{"formula": "cubic boron arsenide", "sg": "F-43m, No. 216", "case": "zirconium substitutional on boron, q = +1, Zr relaxed off-site, no electron–phonon scattering", "xc": "r2SCAN + T-matrix and Boltzmann transport", "remark": "this method missed its lab check on dopants that give free carriers", "300 K lattice thermal conductivity at a defect density of 1E17 cm-3 [W m-1 K-1]": 1400, "phononic thermal conductivity at room temperature with 1 × 10¹⁸ defects per cubic centimeter [W m-1 K-1]": 1050, "κL at room temperature with 1 × 10¹⁹ defects/cm³ [W m-1 K-1]": 374, "lattice thermal conductivity κL (300 K, 1e20 defects/cm³) [W m-1 K-1]": 99.4}
{"formula": "rhodium", "sg": "Fm-3m, No. 225", "case": "Al-C pair (Al on Rh's site and interstitial C), separated by 4.27 Å, 1 host atom adjacent to both, 6 Rh around C, 108-site supercell", "xc": "PBEsol on rescaled r2SCAN geometries", "remark": "not checked against measurements", "binding energy Eb (positive values indicate an attractive interaction) [eV]": 0.042}
{"formula": "a-SiO2 terminated by OH at an areal density of 4.1 nm⁻²", "case": "band of the symmetric Si-C stretch of CH3 bonded to Si (mixed with the motion of the slab's own bonds; one mode per cell) at the reacting site after the step O-H* + SiMe3(NMe2) → O-SiMe2(NMe2)* + CH4, A_cell = 1.5 nm²", "xc": "r2SCAN+rVV10", "remark": "one small patch, and a learned potential made the glass; noisy force constants; the product may have lower forms", "Cartesian IFC between the bonded atoms in the bond direction [eV/Å²]": 15.7}
{"formula": "dissociation of adsorbed SiF2I2 into SiFI2* and F* on Si-terminated t-WSi2(112) (tetragonal)", "xc": "optB88-vdW//rev-vdW-DF2", "remark": "not checked against measurements; the surface itself rearranges", "reaction energy E_rxn, non-interacting separate adsorbates [eV]": -1.30}
{"formula": "the aqueous cleavage of the Si-N bond of Si(NH2)3-NHSi(OH)3 (a cluster model of silicon nitride) by F⁻", "case": "3 further explicit waters, etchant at 1 mol/L, associative path", "xc": "r2SCAN-D4/SMD//B3LYP-D4", "remark": "this method missed its lab check", "free energy of the adduct INT4 relative to the isolated reactants at 25 °C [kJ/mol]": 13.2, "Gibbs energy at 25 °C of the fifth transition state, in which the silicon–nitrogen bond breaks, measured from the separate reactants [kJ/mol]": 22.4, "ΔGPC relative to isolated reactants (T = 25 °C) [kJ/mol]": -45.8}
{"formula": "fragmentation of gaseous HfH⁺ to Hf⁺ and neutral H", "xc": "ωB97M-V//ωB97X-D3(BJ)", "remark": "not checked against measurements; includes a large, rough spin-orbit shift; spin-contaminated; an atom's spin-orbit lowering may be too small", "reaction energy for dissociation at 0 K [eV]": 2.44}
{"formula": "amorphous SiBCN with 8 at.% H (Si28B24N54C8H10 model)", "case": "reaction B-N + NH3 → B-NH2 + H-N of one molecule with one B-N bond, at one 1.51 Å bond picked for a low product, with the attacked B bonded to 3 N, and the leaving N to 1 B and 2 Si at angles of 96° and 105° to the bond, at the transition state", "xc": "r2SCAN+rVV10", "remark": "the glass is a bond-switching model; other bonds change too; the search may have missed a lower form", "Bader charge on the attacked B atom [e]": 2.14, "atoms-in-molecules (AIM) net charge of the leaving nitrogen [e]": -2.11, "Bader charge on the N atom of the molecule [e]": -1.53, "net atomic charge of the transferred H from Bader analysis [e]": 0.47}
{"formula": "Hf(HN(CH3)2)(N(CH3)2)(NH) adsorbed on Hf/N-terminated HfN(100)", "xc": "RPBE//rev-vdW-DF2", "remark": "the same calculation in rev-vdW-DF2 missed its lab check; the program warned about an electronic state", "formation energy relative to Hf(s), CH4(g), NH3(g) and H2(g) [eV]": 2.86}
{"formula": "a single Mo adatom on Cu(111) with Pd in a quarter of its top layer", "xc": "transition-state theory on r2SCAN+rVV10", "remark": "not checked against measurements; the added element's arrangement is assumed; only a scale, as the barrier is under 3 kT", "site-to-site jump frequency per path along the easiest direction at 250 °C [s⁻¹]": 7.1e+10, "site-to-site jump frequency per path along the easiest direction at 400 °C [s⁻¹]": 1.3e+11}
{"formula": "dissociation of adsorbed CuH into adsorbed Cu and H on Al-terminated θ-CuAl2(001)", "xc": "optB88-vdW//rev-vdW-DF2", "remark": "this method puts whole depositions too far uphill; the surface itself rearranges", "reaction energy E_rxn, non-interacting separate adsorbates [eV]": 0.17}
{"formula": "AlN (wurtzite), In content 8.33% of cation sites", "case": "unstressed, one Al44In4N48 SQS, uniform polarity inversion across the flat-layer hexagonal state", "xc": "DFT-LDA", "remark": "the same calculation in r2SCAN+rVV10 missed its lab check; real films switch at far lower fields", "intrinsic coercive field from the maximum slope of the switching path, forward [MV/cm]": 30.7, "intrinsic coercive field for backward switching, from the steepest slope of the energy path [MV/cm]": 30.7}
{"formula": "gas-phase reaction Al(CH3)3 + SiH(OSiH3)3 → Al(Si(OSiH3)3)(CH3)2 + CH4", "case": "second reactant: a molecular model of a hydride; surface modeled: silica", "xc": "ωB97X-D3(BJ)", "length of the newly formed H–C bond in the second product [Å]": 1.10, "H–C Mayer bond order in the second product (new bond)": 1.00}
{"formula": "polar orthorhombic (Pca21) HfO2 with Ce on 6.25% of the cation sites", "case": "(111) film at -3% biaxial strain, one quasi-random Hf30Ce2O64 cell, single domain, axis 1 the long one and 3 along the polarization as counted from fluorite", "xc": "DFT (PBEsol)", "remark": "not checked against measurements", "out-of-plane d33,f of a substrate-clamped film [pm/V]": -4.13}
{"formula": "Al3Ni5", "sg": "Cmmm, No. 65", "case": "Al on Ni's site paired with one Ni vacancy, cell chosen so that a < b", "xc": "RPBE", "remark": "the same calculation in r2SCAN missed its lab check on diffusion in compounds; a lower path may exist", "migration barrier along the a axis [eV]": 1.98, "activation energy for diffusion along a (formation + migration), stoichiometric crystal at 300 °C [eV]": 3.28, "migration barrier along the a axis relative to the lowest metastable state on the path [eV]": 1.86, "activation energy for migration along [010] [eV]": 1.98, "activation energy for diffusion along b (formation + migration), stoichiometric crystal at 300 °C [eV]": 3.28, "Em (∥ b) from the lowest metastable minimum on the path [eV]": 1.86}
{"formula": "MeSH adsorbed on bare Ir(111)", "case": "associative (non-dissociative) adsorption at 0.98 nm⁻²", "xc": "r2SCAN+rVV10", "adsorbate net charge from Bader analysis [e]": 0.24, "change in surface work function due to the adsorbate [eV]": -1.05}
{"formula": "bare Ru(0001) slab", "case": "reaction triazole → C2H2N3* + H* (by C-H scission; triazole = 1,2,4-triazole), slab cell with a surface area of 1.01 nm²", "xc": "RPBE//r2SCAN+rVV10", "remark": "not checked against measurements", "E(adsorbed products) − E(separated reactants), with the surface annealed [eV]": -0.90}
{"formula": "gaseous VBr2", "case": "name: vanadium dibromide", "xc": "ωB97M-V without VV10//ωB97X-D3(BJ)", "dipole moment [D]": 0.00}
{"formula": "Al2O3 (amorphous, 7.2 surface OH per nm²)", "case": "surface Al atom (bonded to 4 O, and to O of the adsorbate; 1.2 Å below the adsorbate-free surface's top heavy atom) beside adsorbed atomic O, adsorbed at an areal density of 0.90/nm²", "xc": "PBEsol ΔSCF on r2SCAN+rVV10 geometries", "remark": "one small patch, and a learned potential made the glass; the surface is metastable, as it has a lower form; at best metastable, as a reacted form is lower; a bond of the surface opens", "Al 2p3/2 binding energy shift relative to the substrate peak [eV]": -0.09}
{"formula": "SiCl2SiCl3 on Co/Si-terminated CoSi(100)", "xc": "RPBE//rev-vdW-DF2", "remark": "the same calculation in rev-vdW-DF2 missed its lab check; an adsorbate has partly split", "energy of formation from HCl(g), SiH4(g) and H2(g) [eV]": -3.92}
{"formula": "gas-phase dissociative electron attachment e⁻ + Mo(O)MeCl → MoMeCl⁻ + O", "xc": "ωB97M-V//ωB97X-D3(BJ)", "remark": "not checked against measurements", "Eth (thermochemical, 0 K) [eV]": 5.07}
{"formula": "a-In–Ga–Zn–O with cation ratio In:Ga:Zn = 10:1:1", "case": "In atom (bonded to 6 O; to 5 O without the defect; 2.51 Å from the defect) at interstitial H (charge +1; as a hydroxyl; nearest metals In at 2.5 Å, In at 2.6 Å, In at 2.8 Å, In at 2.9 Å and In at 2.9 Å)", "xc": "HSE06 on r2SCAN geometries", "remark": "such values missed their lab check, which had only other elements; a learned potential made the glass; the structure isn't a minimum in HSE06; includes a lasting rearrangement of the glass", "nuclear quadrupole interaction constant C_Q(¹¹⁵In) [MHz]": -172}
{"formula": "Cu/β-Mo2N(001) (single adatom, clean surface)", "xc": "r2SCAN+rVV10", "remark": "this method missed its lab check on barriers; the slab's magnetism may be an artefact", "hopping diffusion barrier E_hop along the lowest-barrier direction [eV]": 1.031, "adatom migration barrier for hopping in the second most favorable direction [eV]": 1.077}
{"formula": "gas-phase dissociation VCl3(NMe2) → VCl2(NMe2) + Cl", "xc": "PBE0-D3(BJ)//ωB97X-D3(BJ)", "remark": "not checked against measurements", "dissociation energy at 0 K [eV]": 3.42}
{"formula": "Na substitutional at the In site of freestanding single-layer InSe", "xc": "HSE06 hybrid DFT", "remark": "the same atoms are lower as another defect; such sites, shapes and spins missed their lab check", "total magnetic moment (spin only) in charge state 0 [μ_B]": 0.0, "nearest-neighbour Na–Se distance in charge state 0 [Å]": 2.78, "QB(Na) at q = 0 [e]": 0.83, "total magnetic moment (spin only) in charge state -1 [μ_B]": 1, "nearest-neighbour Na–Se distance in charge state -1 [Å]": 2.75, "QB(Na) at q = -1 [e]": 0.81}
{"formula": "dinickel silicide", "sg": "Pnma, No. 62", "case": "(100) slab, outer planes as cut: Si/Si/Ni/Ni at depths of 0.0/0.4/0.6/1.2 Å, axes: 5.0 × 3.7 × 7.0 Å", "xc": "RPBE//rev-vdW-DF2", "remark": "not checked against measurements", "surface energy γ (at mid-range chemical potentials) [J/m^2]": 1.85}
{"formula": "dissociation of an isolated WSF2 molecule into WF2 and S⁻ upon capture of a free electron", "xc": "B2GP-PLYP-D3(BJ)//ωB97X-D3(BJ)", "remark": "not checked against measurements; a ground state's spin is unsure", "Eth (thermochemical, 0 K) [eV]": 3.48}
{"formula": "amorphous InGaZnO4 of low density (4.75 g/cm³)", "case": "O atom (bonded to 1 In and 2 Ga; to 2 In and 2 Ga without the defect; 3.39 Å from the defect) at an O vacancy holding one H (charge -1; as H on metal; the missing O was bonded to 1 In, 1 Ga and 1 Zn; nearest metals In at 2.0 Å, Zn at 2.0 Å, Ga at 2.0 Å, Ga at 3.0 Å and Zn at 3.7 Å)", "xc": "LAK on r2SCAN geometries", "remark": "such values missed their lab check; a learned potential made the glass; it may ionize in a larger cell; metals trap two of the electrons, and in HSE06 such forms are almost never as stable as charge +1", "¹⁷O C_Q [MHz]": 4.46}
{"formula": "NiHf2P", "sg": "P21/m, No. 11", "case": "r²SCAN geometry, b < a < c setting", "xc": "LAK + Boltzmann transport with a constant relaxation time", "remark": "the same calculation in r2SCAN missed its lab check on Hall coefficients for a constant mean free path; a component's sign depends on the scattering that is assumed; so anisotropic that a polycrystal's value can lie far from the mean", "directional mean of the ordinary Hall coefficient for ωcτ ≪ 1 at 295 K (RH < 0 for electrons) [×10⁻¹⁰ m³/C]": 4.22}
{"formula": "wurtzite aluminum nitride", "sg": "P63mc, No. 186", "case": "gold substitutional on aluminum, lowest-energy configuration for each charge state", "xc": "r2SCAN meta-GGA", "remark": "not checked against measurements", "minimum principal component of the elastic dipole tensor, charge state -2, Fermi level at the valence band maximum (positive for expansion) [eV]": 4.6, "middle principal elastic dipole moment at charge -2, Fermi level at VBM (sign convention: positive expands the crystal) [eV]": 21.6, "largest principal elastic dipole component, q = -2, Fermi level referenced to and set at the VBM (positive sign for lattice dilation) [eV]": 21.6}
{"formula": "(110)-oriented rutile SnO2 with a bare surface", "case": "reaction Sn* + CH3OH(g) → Sn(OCH3)* + H* (on O) at a top Sn atom (originally bonded to 5 O), A = 1.29 nm² per surface cell", "xc": "ωB97M-V//r2SCAN+rVV10", "remark": "not checked against measurements; sensitive to the slab's thickness", "reaction energy of the ligand's uptake [eV]": -2.11}
{"formula": "Si-O bond breaking by H2O2(aq), without O-O scission, in SiO2 modeled as a Si(OH)3-OSiH3 cluster", "case": "1 M etchant, 3 more waters treated explicitly, associative channel", "xc": "DLPNO-CCSD(T)/CBS//B3LYP-D4 plus ωB97M-V/SMD solvation", "remark": "this method missed its lab check; in ωB97M-V/SMD it lies below a neighboring minimum, so is no barrier from that side", "G(TS1) − G(separated reactants) for Si–O bond formation with H transfer at 25 °C [kJ/mol]": 78.5}
{"formula": "reaction Ni(acac)* → Ni* + acac* on Ni(111)", "case": "acac: acetylacetonate", "xc": "harmonic transition-state theory on optB88-vdW//rev-vdW-DF2", "remark": "the same calculation in rev-vdW-DF2 missed its lab check on barriers", "log10 of the rate constant of the forward reaction in s⁻¹ at 200 °C": 3.3, "log10 of the rate constant of the forward reaction in s⁻¹ at 300 °C": 4.7, "log10 of the rate constant of the forward reaction in s⁻¹ at 400 °C": 5.7, "log10 of the reverse rate coefficient in s⁻¹ per surface site at 300 °C, for unit coverages of the reacting species": 10.1}